Computed values

formula & symmetry & system & method & remark & result \\
\hline
yttrium silver selenide (YAgSe$_{2}$) & P2$_{1}$2$_{1}$2$_{1}$ & (001) face, 13.6 Å film & HSE & - & surface energy γ 0.45 J m⁻² \\
Ti2CSb & P63/mmc & - & MACE-MPA-0 (machine-learned potential) & - & enthalpy of formation -0.75 eV atom⁻¹ \\
Pd-Au-In compound PdAu$_{3}$In$_{2}$ & C2/m & (001) face, 8.9 Å film & PET-OMat-S (machine-learned potential) & - & surface energy γ 0.57 J m⁻² \\
ordered Cs$_{0.5}$Rb$_{0.5}$TlI$_{2}$ & P2/m & $\mathrm{Ba_{Cs}}$, 1 in 4 & HSE & - & calculated largest energy gap near the Fermi level 3.677 eV; calculated energy gap between occupied and unoccupied states 0.000 eV \\
barium tin telluride (BaSn$_{2}$Te$_{3}$) & Pmc2$_{1}$ & (110) face, 4.1 Å film & HSE & - & VBM depth below vacuum 4.99 eV \\
Ti-Ni-Ga compound Ti$_{2}$Ni$_{2}$Ga & P4/mbm & (101) face, 9.6 Å film & HSE & - & vacuum work function 3.62 eV \\
titanium chloride (TiCl$_{2}$) & Fmm2 & two-dimensional (2D) nanosheet, 2 layers & rev-vdW-DF2 & - & cleavage energy 0.28 J m⁻² \\
gallium aluminum arsenide (Ga$_{6}$AlAs$_{7}$) & I$\bar{4}$m2 & $\mathrm{Hg_{Ga}}$ (site 3 of 3), 8.33% Hg & AM05 & - & calculated largest energy gap near the Fermi level 0.307 eV; calculated energy gap between occupied and unoccupied states 0.000 eV \\
Ca2Pd2In3 & - & (110) film, about 8 Å thick (on the ordered crystal's own axes), with Ba for the outermost Ca & DFT-LDA & - & vacuum work function 2.57 eV \\
barium indium germanide (Ba$_{3}$In$_{2}$Ge$_{2}$) & Immm & (100) face, 6.7 Å film & WC & doubtful: it includes the strain energy of another functional's geometry & surface energy γ 0.77 J m⁻² \\
sodium lithium tungsten oxide (Na$_{3}$LiWO$_{5}$) & P$\bar{1}$ & neutral $\mathrm{W_{Na}}$ (site 2 of 3), 40-atom cell & DD-PBE0 & - & calculated energy gap between occupied and unoccupied states 3.180 eV; total spin moment m$_{s}$ of the cell 1 μB \\
Ta-Ti-W-Ru compound Ta$_{3}$Ti$_{2}$WRu$_{6}$ & Imm2 & - & HSE & - & calculated band gap 0.00 eV \\
Hf-Ti-Co-In compound HfTiCoIn & P4mm & (110) face, 4.2 Å film & GGA-PBEsol & - & ⟨d$_{NN}$⟩ 2.528 Å; distance between the top and bottom atomic planes of the slab 2.237 Å; separation of the closest pair of atoms 2.288 Å \\
ordered In$_{0.375}$Ga$_{0.625}$As & P1 & - & HSE & - & calculated largest energy gap near the Fermi level 0.823 eV; calculated energy gap between occupied and unoccupied states 0.823 eV \\
Br2 Lu1 S2 Sc1 & Pmm2 & two-dimensional (2D) nanosheet, 2 layers & MS-B86bl & - & calculated min. direct gap 2.646 eV \\
Pb2 S2 Sn1 Te1 & P$\bar{3}$m1 & - & SCAN+rVV10 & doubtful & m$_{h}$* (harmonic average over directions) 0.095 m₀ \\